DFT results

PBEsol on r2SCAN+rVV10 geometries gives a free-standing (001) film of 6 cation layers cut from polar orthorhombic (Pca21) HfO2 (polar axis c, at -3% biaxial strain, bare, faces named by its polarization as cut) (remark: not checked against measurements) an energy of the equally strained crystal that it was cut from relative to the bulk monoclinic (P21/c) phase without strain of 157.1 meV per cation.